Computed values

- Pt8Ti (space group I4/mmm): r²SCAN+rVV10 G 97 GPa, tensile modulus 261 GPa
- BaLu2Se4 (space group Pnma): DFT-r2SCAN G 33 GPa, tensile modulus 83 GPa
- O6Sr3W (space group P21/c): DFT-r2SCAN G 54 GPa, tensile modulus 140 GPa
- Sr2MgWO6 (space group Fm-3m): DFT-r2SCAN G 93.5 GPa, tensile modulus 231 GPa
- Al2P4Sr3 (space group C2/c): r²SCAN+rVV10 G 34 GPa, tensile modulus 86 GPa
- Ba12CuPd5 (space group C2/m): r²SCAN+rVV10 G 6 GPa, tensile modulus 15 GPa
- MnCo3Ge2 (space group P-3m1): DFT-r2SCAN G 87 GPa, tensile modulus 228 GPa
- MoN8Ti7 (space group Fm-3m): DFT-r2SCAN G 192 GPa, tensile modulus 475 GPa
- O15Sr5Ta4 (space group P-3c1): DFT-r2SCAN G 73 GPa, tensile modulus 186 GPa
- Cu4Au5 (space group I4/mmm): DFT-r2SCAN G 29 GPa, tensile modulus 81 GPa
- Ag2La2Sn3 (space group Cmcm): r²SCAN+rVV10 G 41 GPa, tensile modulus 104 GPa
- orthorhombic Ba2SiO4 (space group Pnma): r²SCAN+rVV10 G 42 GPa, tensile modulus 108 GPa